Calculated properties

crystal  symmetry  case  method  remark  result
Cs<sub>3</sub>Zn<sub>3</sub>As<sub>2</sub>P  Cmcm  -  HSE06 hybrid DFT  -  calculated smallest direct gap 1.20 eV; calculated band gap with SOC 1.06 eV
HPO<sub>3</sub>  P2<sub>1</sub>  -  r2SCAN+U+rVV10  -  net spin moment 0.00 μ_B/atom
Ga<sub>38</sub>As<sub>33</sub>  P-4m2  -  r2SCAN+rVV10  -  V/N 22.4 A^3/atom
KB<sub>3</sub>CN<sub>2</sub>  Cmcm  -  HSE06 hybrid DFT  -  calculated smallest direct gap 1.22 eV
NiPd<sub>4</sub>SnSi  P4/mmm  -  r2SCAN meta-GGA  -  crystallographic density D<sub>x</sub> 9.95 g/cm^3; energy above the convex hull of competing phases 69 meV atom⁻¹; atomisation energy per atom 4.64 eV/atom; total DOS at the Fermi energy 0.17 per eV per atom
BaLa<sub>3</sub>Al<sub>4</sub>O<sub>12</sub>  Im-3m  -  r2SCAN meta-GGA  -  compression modulus 197 GPa
RaZrO3  Pm-3m  -  HSE06 hybrid DFT  -  calculated bandgap 4.71 eV
Ca<sub>2</sub>N  Pa-3  -  r2SCAN+rVV10  -  calculated smallest direct gap 0.77 eV
SrMgCl<sub>4</sub>  I4<sub>1</sub>/a  -  r2SCAN+rVV10  -  modulus of elasticity in shear 12 GPa; modulus of elasticity 33 GPa
Mg<sub>4</sub>Ga<sub>6</sub>Se<sub>13</sub> (310) surface  I-43m  -  r2SCAN+rVV10  may be polar  surface energy 0.48 J/m²
Mn<sub>3</sub>Pt<sub>5</sub>  Cmmm  -  r2SCAN meta-GGA  -  net spin moment 0.54 μ_B/atom
Fe<sub>3</sub>CrV<sub>4</sub>O<sub>16</sub>  C2  -  r2SCAN+U  the magnetic order is undecided  net spin moment 0.00 μ_B/atom
PdPtSe2  P21/c  start: r²SCAN  G0W0@r2SCAN  -  minimum over k of E<sub>c</sub>(k) − E<sub>v</sub>(k) in r2SCAN-based G0W0 0.92 eV; smallest vertical gap minus band gap by single-shot GW on r2SCAN orbitals 0.10 eV
Cu<sub>2</sub>ReBr<sub>6</sub>  P-3  -  r2SCAN+rVV10  -  modulus of elasticity in shear 9 GPa; modulus of elasticity 23 GPa
full-Heusler ScCo<sub>2</sub>Ge  -  -  r2SCAN meta-GGA  -  crystallographic density D<sub>x</sub> 7.43 g/cm^3; atomisation energy per atom 4.75 eV/atom; total DOS at the Fermi energy 0.23 per eV per atom
Ag5Hf2F13  P1  -  HSE06 hybrid DFT  -  calculated bandgap 3.60 eV
Zn<sub>3</sub>BeTe<sub>4</sub>  I-42m  -  r2SCAN+rVV10  -  enthalpy of formation -0.51 eV/atom
KReO<sub>3</sub>  Cmmm  -  r2SCAN meta-GGA  -  calculated bandgap 0.00 eV
As<sub>2</sub>P<sub>2</sub>S<sub>7</sub> (100) surface  P2<sub>1</sub>/c  -  r2SCAN+rVV10  -  valence band maximum below the vacuum level 6.55 eV
GdLu<sub>2</sub>Al<sub>5</sub>O<sub>12</sub>  I4<sub>1</sub>/acd  -  HSE06 hybrid DFT  -  calculated smallest direct gap 6.28 eV
Li<sub>2</sub>BiSbO<sub>6</sub>  P222<sub>1</sub>  -  r2SCAN meta-GGA  -  modulus of elasticity in shear 56 GPa; modulus of elasticity 141 GPa
Mg<sub>2</sub>Sc<sub>3</sub>S<sub>5</sub>  I4/mmm  -  r2SCAN+rVV10  -  crystallographic density D<sub>x</sub> 3.26 g/cm^3; energy above the convex hull of competing phases 23 meV atom⁻¹; atomisation energy per atom 5.12 eV/atom; total DOS at the Fermi energy 0.31 per eV per atom
Cu<sub>2</sub>Be<sub>3</sub>O<sub>5</sub>  I-4m2  -  r2SCAN+U  -  modulus of elasticity in shear 61 GPa; modulus of elasticity 166 GPa
MgZnMoO5  C2/m  -  derived from HSE06, and from the study of self-trapping (r2SCAN, with the carrier's self-interaction removed), with any spin-orbit correction  -  calculated band gap (including any spin-orbit correction) minus the self-trapped electron level depth 2.21 eV